First-principles data

Within r2SCAN meta-GGA, C on O's site next to Si on Al's site in alpha-Al2O3 (R-3c) (charge -3, atom: Al with 5 O at 1.77 to 2.22 Å and 1 C at 1.89 Å, 1.9 Å from the defect) is found to have a net Bader charge on Al in the ground state of 2.47 e and a change in Al Bader charge relative to the perfect crystal of -0.04 e.
Yttrium incorporated on the aluminum sublattice paired with the nitrogen self-interstitial (Y_Al–Nᵢ) in wurtzite AlN (P6₃mc, hexagonal) (charge state +3) was studied in r2SCAN meta-GGA, where its net atomic charge from Bader analysis for one Al atom 3.9 Å from the center of the defect equals 2.40 e, its net atomic charge from Bader analysis for one N atom 4.8 Å from the center of the defect equals -2.43 e and its net atomic charge from Bader analysis for one Al atom 5.3 Å from the center of the defect equals 2.38 e.